Calculations on K₅Na₃Pt₄As₈ (Pmm2) with r2SCAN+rVV10 yield an energy of formation of -0.6 eV per atom.